DFT results

Task: estimate the r2SCAN with a full core hole result for an O atom (of a hydroxyl; neighbours Ga at 1.92 Å (which has 4 O), Zn at 2.16 Å (5 O); H at 0.975 Å; 0.97 Å from the defect) at interstitial H (charge +1; as a hydroxyl; nearest metals Ga at 2.3 Å, Zn at 2.4 Å, Zn at 2.6 Å, In at 2.8 Å and In at 2.8 Å) in amorphous InGaZnO4 (1 eV broadening, energy scale calibrated to ZnO's measured peak) (remark: such values missed their lab check; a learned potential made the glass; includes a lasting rearrangement of the glass).
Answer: onset energy of the oxygen K-edge NEXAFS spectrum at the 0.25 Mb level 533.44 eV, spectral centroid Ec of the oxygen K-edge absorption in the range 528 to 548 eV 539.19 eV, O K-edge XAS peak position (1st of 2 peaks) 536.7 eV and energy of the 2nd of 2 maxima in the oxygen K-edge X-ray absorption spectrum 542.6 eV